Simulation summary

Compound  Space group  Case  Method  Density of states within about 0.2 eV of the Fermi level [states/eV per atom]
La4Sc  I4/mmm  (110) surface, 7.7 Å film  DFT (PBEsol)  1.772
Ba₂PdO₃  Immm  -  DFT-LDA  0.184
Rb3O4F  I4/mmm  (100) surface, 8.1 Å film  r2SCAN meta-GGA  1.545
La2Zn6Ge3  P-62m  (10-10) surface, 13.2 Å film  r2SCAN meta-GGA  0.343
NiSbAs  Pmn21  -  WC  0.419
InSn  I4₁/amd  (110)-oriented surface, 5.1 Å thick film  r2SCAN meta-GGA  0.492
VIrGa  P6̄2m  -  r2SCAN meta-GGA  0.480
Hf₂TlC MAX phase  -  (101̄0)-oriented surface, 14.3 Å thick film  MS-PBEl  0.461